Calculated properties

CuMnHfS4 (Imma, no. 74)
functional: r²SCAN
number of electrons in occupied 3d states per Cu atom: 9.7
centre of gravity of the occupied Cu 3d states with respect to the Fermi energy: -2.00 eV
number of electrons in occupied 3d states per Mn atom: 5.3
centre of gravity of the occupied Mn 3d states with respect to the Fermi energy: -3.45 eV
number of electrons in occupied 5d states per Hf atom: 2.6
number of electrons in occupied 3p states per S atom: 4.8

Ca2Rh3ZnGa4 (P-4m2, no. 115)
functional: r²SCAN
number of electrons in occupied 4d states per Rh atom: 8.6
centre of gravity of the occupied Rh 4d states with respect to the Fermi energy: -2.44 eV
number of electrons in occupied 3d states per Zn atom: 9.9
centre of gravity of the occupied Zn 3d states with respect to the Fermi energy: -7.68 eV
number of electrons in occupied 4s states per Ga atom: 1.3
centre of gravity of the occupied Ga 4s states with respect to the Fermi energy: -6.81 eV

BiScGeO5 (C2/c, no. 15)
functional: r²SCAN
number of electrons in occupied 4s states per Ge atom: 0.5
occupied Ge 4s band center relative to the valence band maximum: -6.75 eV
number of electrons in occupied 4p states per Ge atom: 1.0
occupied Ge 4p band center relative to the valence band maximum: -3.98 eV
number of electrons in occupied 2p states per O atom: 5.0
occupied O 2p band center relative to the valence band maximum: -2.26 eV

RbMnTiCl6 (C2/c, no. 15)
functional: r2SCAN+U+rVV10
number of electrons in occupied 4p states per Rb atom: 6.0
occupied Rb 4p band center relative to the valence band maximum: -10.02 eV
number of electrons in occupied 3d states per Mn atom: 5.2
occupied Mn 3d band center relative to the valence band maximum: -3.42 eV
number of electrons in occupied 3d states per Ti atom: 2.4
occupied Ti 3d band center relative to the valence band maximum: -2.56 eV

C7H7FN2S (P21/c, no. 14)
functional: r2SCAN+rVV10
number of electrons in occupied 2p states per C atom: 2.6
occupied C 2p band center relative to the valence band maximum: -5.10 eV
number of electrons in occupied 1s states per H atom: 0.6
occupied H 1s band center relative to the valence band maximum: -6.62 eV
number of electrons in occupied 2p states per N atom: 3.9
occupied N 2p band center relative to the valence band maximum: -6.00 eV

YBi3Ru4O14 (R-3m, no. 166)
functional: r²SCAN
number of electrons in occupied 4d states per Ru atom: 5.9
centre of gravity of the occupied Ru 4d states with respect to the Fermi energy: -3.54 eV
number of electrons in occupied 2p states per O atom: 4.9
centre of gravity of the occupied O 2p states with respect to the Fermi energy: -4.63 eV

CsLiPbBr4 (P21/m, no. 11)
functional: r2SCAN+rVV10
number of electrons in occupied 5p states per Cs atom: 6.0
occupied Cs 5p band center relative to the valence band maximum: -6.85 eV
number of electrons in occupied 6s states per Pb atom: 2.0
occupied Pb 6s band center relative to the valence band maximum: -6.36 eV
number of electrons in occupied 6p states per Pb atom: 1.3
number of electrons in occupied 4p states per Br atom: 5.6

LaB5O9 (P21/c)
functional: r²SCAN
number of electrons in occupied 5d states per La atom: 1.0
occupied La 5d band center relative to the valence band maximum: -2.69 eV
number of electrons in occupied 4f states per La atom: 0.2
occupied La 4f band center relative to the valence band maximum: -1.76 eV
number of electrons in occupied 2p states per B atom: 1.1
occupied B 2p band center relative to the valence band maximum: -5.15 eV

SnWF6 (C2/c, no. 15)
functional: r2SCAN+U
number of electrons in occupied 5s states per Sn atom: 1.8
occupied Sn 5s band center relative to the valence band maximum: -3.95 eV
number of electrons in occupied 5p states per Sn atom: 0.7
occupied Sn 5p band center relative to the valence band maximum: -5.05 eV
number of electrons in occupied 5d states per W atom: 3.3
occupied W 5d band center relative to the valence band maximum: -4.07 eV

ScCoAs2 (P4/nmm)
functional: r²SCAN
number of electrons in occupied 3d states per Sc atom: 1.9
centre of gravity of the occupied Sc 3d states with respect to the Fermi energy: -2.62 eV
number of electrons in occupied 3d states per Co atom: 8.0
centre of gravity of the occupied Co 3d states with respect to the Fermi energy: -1.94 eV
number of electrons in occupied 4s states per As atom: 1.6
centre of gravity of the occupied As 4s states with respect to the Fermi energy: -11.65 eV

La5Ge2P2 (Cmce, no. 64)
functional: r2SCAN+rVV10
number of electrons in occupied 5d states per La atom: 2.1
number of electrons in occupied 4f states per La atom: 0.2
centre of gravity of the occupied La 4f states with respect to the Fermi energy: -1.76 eV
number of electrons in occupied 4s states per Ge atom: 1.3
centre of gravity of the occupied Ge 4s states with respect to the Fermi energy: -8.02 eV
number of electrons in occupied 4p states per Ge atom: 2.8

Ag4MnGe2S7 (Cc, no. 9)
functional: r²SCAN
number of electrons in occupied 4p states per Ge atom: 2.2
number of electrons in occupied 3p states per S atom: 4.8
occupied S 3p band center relative to the valence band maximum: -3.15 eV

Au2CuGe (P4/mmm, no. 123)
functional: r²SCAN
number of electrons in occupied 4p states per Ge atom: 2.8
centre of gravity of the occupied Ge 4p states with respect to the Fermi energy: -4.31 eV

GaCrF4 (C2/c)
functional: r2SCAN+U
number of electrons in occupied 4s states per Ga atom: 1.8
occupied Ga 4s band center relative to the valence band maximum: -1.93 eV
number of electrons in occupied 4p states per Ga atom: 0.6
occupied Ga 4p band center relative to the valence band maximum: -3.96 eV
number of electrons in occupied 3d states per Cr atom: 3.9
occupied Cr 3d band center relative to the valence band maximum: -3.62 eV

SrGa2PaI8 (P2/m, no. 10)
functional: r2SCAN+rVV10
number of electrons in occupied 4s states per Ga atom: 1.9
occupied Ga 4s band center relative to the valence band maximum: -3.83 eV
number of electrons in occupied 4p states per Ga atom: 1.1
number of electrons in occupied 6d states per Pa atom: 2.4
number of electrons in occupied 5f states per Pa atom: 1.8
occupied Pa 5f band center relative to the valence band maximum: -0.84 eV

layered perovskite Na2Eu2Ti3O10
functional: r²SCAN
number of electrons in occupied 2p states per O atom: 4.9
centre of gravity of the occupied O 2p states with respect to the Fermi energy: -2.50 eV

MgZn2As2 (P-3m1, no. 164)
functional: r²SCAN
number of electrons in occupied 3d states per Zn atom: 10
occupied Zn 3d band center relative to the valence band maximum: -7.63 eV
number of electrons in occupied 4s states per As atom: 1.8
occupied As 4s band center relative to the valence band maximum: -11.24 eV
number of electrons in occupied 4p states per As atom: 4.8
occupied As 4p band center relative to the valence band maximum: -3.13 eV

Ba2Sr(PO4)2 (R-3m)
functional: r²SCAN
number of electrons in occupied 5p states per Ba atom: 5.9
occupied Ba 5p band center relative to the valence band maximum: -10.40 eV
number of electrons in occupied 3p states per P atom: 1.0
occupied P 3p band center relative to the valence band maximum: -4.52 eV
number of electrons in occupied 2p states per O atom: 5.2
occupied O 2p band center relative to the valence band maximum: -2.27 eV

TiRhPtAu (I-4m2, no. 119)
functional: r²SCAN
number of electrons in occupied 3d states per Ti atom: 2.7
centre of gravity of the occupied Ti 3d states with respect to the Fermi energy: -2.34 eV
number of electrons in occupied 4d states per Rh atom: 8.4
centre of gravity of the occupied Rh 4d states with respect to the Fermi energy: -2.23 eV
number of electrons in occupied 5d states per Pt atom: 9.0
centre of gravity of the occupied Pt 5d states with respect to the Fermi energy: -3.44 eV

PbSb2O6 (P-31m)
functional: r²SCAN
number of electrons in occupied 5p states per Sb atom: 1.1
occupied Sb 5p band center relative to the valence band maximum: -5.04 eV
number of electrons in occupied 2p states per O atom: 5.0
occupied O 2p band center relative to the valence band maximum: -3.02 eV

Na6TeO6 (R-3, no. 148)
functional: r²SCAN
number of electrons in occupied 5s states per Te atom: 0.7
occupied Te 5s band center relative to the valence band maximum: -8.48 eV
number of electrons in occupied 5p states per Te atom: 1.3
occupied Te 5p band center relative to the valence band maximum: -4.32 eV
number of electrons in occupied 2p states per O atom: 5.2
occupied O 2p band center relative to the valence band maximum: -1.42 eV

Yb2V2O7 pyrochlore
functional: r2SCAN+U
number of electrons in occupied 5d states per Yb atom: 1.1
centre of gravity of the occupied Yb 5d states with respect to the Fermi energy: -4.40 eV
number of electrons in occupied 4f states per Yb atom: 13.1
centre of gravity of the occupied Yb 4f states with respect to the Fermi energy: -2.09 eV
number of electrons in occupied 3d states per V atom: 2.9
centre of gravity of the occupied V 3d states with respect to the Fermi energy: -3.58 eV

C16H10S2 (P-1, no. 2)
functional: r2SCAN+rVV10
number of electrons in occupied 2p states per C atom: 3.1
number of electrons in occupied 1s states per H atom: 0.7
occupied H 1s band center relative to the valence band maximum: -6.42 eV
number of electrons in occupied 3p states per S atom: 4.1
occupied S 3p band center relative to the valence band maximum: -3.26 eV

C17H18O (P-1)
functional: r2SCAN+rVV10
number of electrons in occupied 2p states per C atom: 2.9
occupied C 2p band center relative to the valence band maximum: -4.44 eV
number of electrons in occupied 1s states per H atom: 0.7
occupied H 1s band center relative to the valence band maximum: -5.10 eV
number of electrons in occupied 2p states per O atom: 4.6
occupied O 2p band center relative to the valence band maximum: -3.51 eV

LiFeSe4O10 (Pnc2, no. 30)
functional: r2SCAN+U
number of electrons in occupied 3d states per Fe atom: 5.6
occupied Fe 3d band center relative to the valence band maximum: -6.31 eV
number of electrons in occupied 4p states per Se atom: 2.1
occupied Se 4p band center relative to the valence band maximum: -5.15 eV
number of electrons in occupied 2p states per O atom: 4.8
occupied O 2p band center relative to the valence band maximum: -3.06 eV

Sr3Pd4Sn2 (C2/m, no. 12)
functional: r²SCAN
number of electrons in occupied 4d states per Pd atom: 9.5
centre of gravity of the occupied Pd 4d states with respect to the Fermi energy: -2.89 eV
number of electrons in occupied 5s states per Sn atom: 1.5
centre of gravity of the occupied Sn 5s states with respect to the Fermi energy: -7.54 eV
number of electrons in occupied 5p states per Sn atom: 3.3
centre of gravity of the occupied Sn 5p states with respect to the Fermi energy: -2.50 eV

ZrAu4In (Cmmm, no. 65)
functional: r²SCAN
number of electrons in occupied 5p states per In atom: 2.5
centre of gravity of the occupied In 5p states with respect to the Fermi energy: -4.47 eV

Co(NO3)2·2H2O (P21/c, no. 14)
functional: r2SCAN+U+rVV10
number of electrons in occupied 3d states per Co atom: 7.2
occupied Co 3d band center relative to the valence band maximum: -2.06 eV
number of electrons in occupied 2p states per N atom: 1.8
occupied N 2p band center relative to the valence band maximum: -8.14 eV
number of electrons in occupied 1s states per H atom: 0.4
occupied H 1s band center relative to the valence band maximum: -7.33 eV

BaCu6Te6Se (P2, no. 3)
functional: r²SCAN
number of electrons in occupied 5p states per Ba atom: 6.0
centre of gravity of the occupied Ba 5p states with respect to the Fermi energy: -14.15 eV
number of electrons in occupied 3d states per Cu atom: 9.8
centre of gravity of the occupied Cu 3d states with respect to the Fermi energy: -2.74 eV
number of electrons in occupied 5s states per Te atom: 1.8
centre of gravity of the occupied Te 5s states with respect to the Fermi energy: -11.93 eV

Ca3PbPo4 (Pmmm, no. 47)
functional: r2SCAN+rVV10
number of electrons in occupied 6s states per Pb atom: 2.0
occupied Pb 6s band center relative to the valence band maximum: -7.54 eV
number of electrons in occupied 6p states per Pb atom: 1.8
occupied Pb 6p band center relative to the valence band maximum: -2.98 eV
number of electrons in occupied 6p states per Po atom: 5.1
occupied Po 6p band center relative to the valence band maximum: -1.69 eV

Dy3Ni7B2 (P63/mmc, no. 194)
functional: r²SCAN
number of electrons in occupied 5d states per Dy atom: 2.4
centre of gravity of the occupied Dy 5d states with respect to the Fermi energy: -2.82 eV
number of electrons in occupied 3d states per Ni atom: 8.8
centre of gravity of the occupied Ni 3d states with respect to the Fermi energy: -2.43 eV
number of electrons in occupied 2p states per B atom: 2.7
centre of gravity of the occupied B 2p states with respect to the Fermi energy: -4.48 eV

GeVS2 (P63/mmc, no. 194)
functional: r²SCAN
number of electrons in occupied 4s states per Ge atom: 1.8
centre of gravity of the occupied Ge 4s states with respect to the Fermi energy: -7.52 eV
number of electrons in occupied 4p states per Ge atom: 2.1
number of electrons in occupied 3d states per V atom: 4.0
centre of gravity of the occupied V 3d states with respect to the Fermi energy: -2.45 eV
number of electrons in occupied 3p states per S atom: 4.4